Simulation summary

Task: estimate the DFT (PBEsol) result for tetragonal Ca2RhAuN (P4/mmm).
Answer: C33 364.6 GPa, C44 33.96 GPa, directionally averaged bare plasma frequency 4.958 eV, intraband plasma frequency ωp (E ∥ ab) 3.000 eV, c-axis Drude plasma frequency 7.467 eV and orientation-averaged ρλ product 14.19 10⁻¹⁶ Ω m²